Calculated properties

Task: estimate the r2SCAN+rVV10 result for a free-standing (-111) film of 6 cation layers cut from monoclinic (P21/c) HfO2 (with 2 H2O taken up on each face per 44 Å² cell) (remark: not checked against measurements).
Answer: mean interplanar spacing of cation planes 1 and 2 over both film surfaces, indexed from each surface inwards 3.138 angstrom, mean interplanar spacing of cation planes 2 and 3 over both film surfaces, indexed from each surface inwards 3.141 angstrom and mean interplanar spacing of cation planes 3 and 4 over both film surfaces, indexed from each surface inwards 3.140 angstrom

Q: What does r2SCAN+rVV10 give for a top Si atom (originally bonded to 4 O) carrying 1 SCH3 (the surface has 1 H on its O atoms) on amorphous SiO2 bearing 1.4 free OH groups per nm² (lateral cell area of 1.45 nm²) (remark: a state may be metastable; another Si also takes a fifth neighbour, which the equation doesn't show; one patch of a glass that a learned potential made; the site is in a strained three-membered ring; the surface is metastable, as it has a lower form)?
A: The Si Bader charge is 3.22 e, the total Bader charge of the ligands is -0.71 e, the outward movement of the Si atom is -0.27 angstrom and the bond length from the Si atom to its nearest bonded surface atom is 1.62 angstrom.